Calculated properties

Q: What does RPBE give for Ge grain-boundary diffusion in fcc Cu along the Σ5 (310)[001] symmetric tilt boundary (remark: the same calculation in r2SCAN missed its lab check)?
A: The activation energy including any defect formation (along [001]) is 0.70 eV, the activation energy including any defect formation (along [1-30]) is 1.04 eV, the activation energy in the easiest direction minus the bulk's is -0.82 eV and the activation energy in the easiest direction minus the bulk's, plus the segregation energy is -1.14 eV.